At the r2SCAN+SOC level, monoclinic W2O5 in C2/c (-1% biaxial strain in the (001) plane) shows a near-Fermi-level density of states (DOS, window half-width ≈ 0.4 eV) of 0.344 states/eV per atom.
At the DFT (LDA) level, triclinic C18H12N2Se2 in P-1 shows a near-Fermi-level density of states (DOS, window half-width ≈ 0.4 eV) of 0.060 states/eV per atom.
According to DFT-PBEsol, tetragonal CoCu7 in I4/mmm has a near-Fermi-level density of states (DOS, window half-width ≈ 0.4 eV) of 0.683 states/eV per atom and a maximum local spin moment of 1.180 μB.
At the r2SCAN+D3(BJ) level, trigonal ordered Ta0.5Nb0.5S2 in P-3m1 (+2% biaxial strain in the (0001) plane) shows a near-Fermi-level density of states (DOS, window half-width ≈ 0.4 eV) of 0.681 states/eV per atom, an energy difference ΔE with respect to the unstrained lattice of 12.93 meV/atom and a mean in-plane stress (negative in compression) of 5.010 GPa.